First-principles data

1. initially clean buckled-dimer Si(100)-p(2×2) with 13.5 F atoms added per nm², one impact of a neutral 5 eV H atom, incident along the normal, aimed at a point 0.1 Å from the highest Si atom, on a line that passes 1.30 Å from F 0.8 Å above the top and 1.50 Å from F 0.6 Å above the top, slab at 0 K, depths below the host's highest atom, negative above it: r2SCAN molecular dynamics (remark: one trajectory, not a mean) potential energy gained by the system at time 64.5 fs 0.28 eV
2. reconstructed bare monoclinic HfO2(001), then sulfur-substituted (S for O, 8.5 per 100 Å²), recoil ejection of HfS from the surface, kick along the outward normal to the group HfS as a whole with ligands that it shared with its neighbours, which has 2 Hf-O, 3 Hf-S and 1 S-Hf bonds to the surface and whose Hf lies 1.38 Å below the highest atom, 1.06 nm² cell at 0 K, one trajectory after a recoil of 15.58 eV: r2SCAN molecular dynamics potential energy gained by the system at time 14.91 fs 1.67 eV, potential energy gained by the system at time 30.39 fs 3.05 eV, potential energy gained by the system at time 47 fs 4.45 eV, potential energy gained by the system at time 61.85 fs 5.75 eV, potential energy gained by the system at time 82.85 fs 7.10 eV, potential energy gained by the system at time 103.84 fs 8.12 eV
3. bare TiN(100), one impact of a neutral 15 eV Ar atom, incident along the normal, aimed at a point 0.1 Å from the highest Ti atom, on a line that passes 0.10 Å from Ti 0.2 Å below the top and 0.10 Å from N 2.2 Å below the top, slab at 0 K, depths below the host's highest atom, negative above it: r2SCAN molecular dynamics (remark: one trajectory, not a mean) potential energy gained by the system at time 1.3 fs -0.02 eV, potential energy gained by the system at time 8.9 fs -0.05 eV, potential energy gained by the system at time 16.6 fs -0.03 eV, potential energy gained by the system at time 24.2 fs 0.63 eV, potential energy gained by the system at time 32.7 fs 7.18 eV, potential energy gained by the system at time 36.7 fs 9.86 eV
4. O/Mo(110) (2×1), θ = 0.5 ML, threefold-hollow adsorption, one impact of a neutral 15 eV Ar atom, incident along the normal, aimed at a point 0.1 Å from the highest atom, which is O, on a line that passes 0.10 Å from O 1.1 Å above the top and 1.65 Å from Mo at the top, slab at 0 K, depths below the host's highest atom, negative above it: r2SCAN molecular dynamics (remark: one trajectory, not a mean) potential energy gained by the system at time 1.3 fs -0.02 eV, potential energy gained by the system at time 8.9 fs 0.11 eV, potential energy gained by the system at time 16.7 fs 1.52 eV, potential energy gained by the system at time 25.7 fs 6.28 eV, potential energy gained by the system at time 27.9 fs 6.95 eV, potential energy gained by the system at time 55.3 fs 5.31 eV
5. F-exchanged α-quartz SiO2(0001) (9.7 geminal silanols per nm², 9.7 OH→F exchanges per nm²), one impact of a neutral 50 eV Ar atom, incident along the normal, on a line that passes 1.19 Å from F 1.3 Å above the top and 1.39 Å from Si at the top, slab at 0 K, depths below the host's highest atom, negative above it: r2SCAN molecular dynamics (remark: one trajectory, not a mean) potential energy gained by the system at time 0.8 fs -0.01 eV, potential energy gained by the system at time 5 fs 0.10 eV, potential energy gained by the system at time 9.2 fs 1.19 eV, potential energy gained by the system at time 13.5 fs 5.94 eV, potential energy gained by the system at time 18.2 fs 7.34 eV, potential energy gained by the system at time 23.2 fs 4.20 eV
6. adsorbate-free W(100), one impact of a neutral 15 eV He atom, incident along the normal, on a line that passes 1.86 Å from W at the top and 1.91 Å from W at the top, slab at 0 K, depths below the host's highest atom, negative above it: r2SCAN molecular dynamics (remark: one trajectory, not a mean) potential energy gained by the system at time 0.5 fs 0.06 eV, potential energy gained by the system at time 2.9 fs 0.22 eV, potential energy gained by the system at time 5.4 fs 0.60 eV, potential energy gained by the system at time 7.8 fs 1.38 eV, potential energy gained by the system at time 10.4 fs 2.93 eV, potential energy gained by the system at time 13.2 fs 5.36 eV
7. β-Si3N4(0001) with 6.0 OH and 6.0 NH per nm², one impact of a neutral 25 eV Ar atom, incident along the normal, on a line that passes 1.51 Å from H 1.1 Å above the top and 0.44 Å from H 0.5 Å above the top, slab at 0 K, depths below the host's highest atom, negative above it: r2SCAN molecular dynamics (remark: one trajectory, not a mean) potential energy gained by the system at time 39.9 fs 13.33 eV, potential energy gained by the system at time 59.6 fs 16.05 eV, potential energy gained by the system at time 94 fs 12.81 eV, potential energy gained by the system at time 122.6 fs 8.21 eV, potential energy gained by the system at time 149.9 fs 7.19 eV, potential energy gained by the system at time 177.1 fs 6.32 eV